DFT results

## formation of the PFBr⁺/F⁻ ion pair in electron collisions with free PF2Br molecules
ωB97M-V//ωB97X-D3(BJ) results
remark: not checked against measurements
thermochemical threshold energy at 0 K: 10.47 eV

## gas-phase EI fragmentation pathway TaI4 + e⁻ → TaI3 + I⁺ + 2e⁻
B2GP-PLYP-D3(BJ)//ωB97X-D3(BJ) results
remark: not checked against measurements; includes a large, rough spin-orbit shift; a ground state's spin is unsure
thermochemical threshold energy at 0 K: 13.68 eV

## formation of the CF3CHF⁺/H⁻ ion pair in electron collisions with free CH2FCF3 molecules, parent molecule: 1,1,1,2-tetrafluoroethane
r2SCAN-D4//ωB97X-D3(BJ) results
remark: not checked against measurements
thermochemical threshold energy at 0 K: 13.13 eV

## the gas-phase dissociative ionization e⁻ + Zn(NEt2)2 → Zn(NEt2)⁺ + NEt2 + 2 e⁻
r2SCAN-D4//ωB97X-D3(BJ) results
remark: not checked against measurements
thermochemical threshold energy at 0 K: 9.91 eV

## the gas-phase dissociative electron attachment e⁻ + CrCl4 → CrCl3 + Cl⁻
r2SCAN-D4//ωB97X-D3(BJ) results
remark: not checked against measurements
thermochemical threshold energy at 0 K: -0.59 eV

## the gas-phase dissociative ionization e⁻ + WF(OH) → W(OH) + F⁺ + 2 e⁻
ωB97M-V//ωB97X-D3(BJ) results
remark: not checked against measurements; a ground state's spin is unsure
thermochemical threshold energy at 0 K: 23.83 eV

## formation of the ZrH3⁺/Cl⁻ ion pair in electron collisions with free ZrH3Cl molecules
B2GP-PLYP-D3(BJ)//ωB97X-D3(BJ) results
remark: not checked against measurements
thermochemical threshold energy at 0 K: 9.24 eV

## OH + O⁻ channel of DEA to gaseous HO2, parent molecule: hydroperoxyl radical
ωB97M-V//ωB97X-D3(BJ) results
remark: not checked against measurements
thermochemical threshold energy at 0 K: 1.40 eV

## gas-phase SH⁺ formation via e⁻ + Al(SH)3 → Al(SH)2 + SH⁺ + 2e⁻
PBE0-D3(BJ)//ωB97X-D3(BJ) results
remark: not checked against measurements
thermochemical threshold energy at 0 K: 14.20 eV

## gas-phase dissociative electron attachment e⁻ + ZnMePh → ZnPh⁻ + CH3
r2SCAN-D4//ωB97X-D3(BJ) results
remark: not checked against measurements
thermochemical threshold energy at 0 K: 1.86 eV

## gas-phase dissociative ionization e⁻ + Pd(PMe3) → Pd⁺ + PMe3 + 2 e⁻
ωB97M-V//ωB97X-D3(BJ) results
remark: not checked against measurements; unsure, as CCSD(T) disagrees
thermochemical threshold energy at 0 K: 10.01 eV

## formation of the AlOCl⁺/Cl⁻ ion pair in electron collisions with free AlOCl2 molecules
r2SCAN-D4//ωB97X-D3(BJ) results
remark: not checked against measurements
thermochemical threshold energy at 0 K: 9.70 eV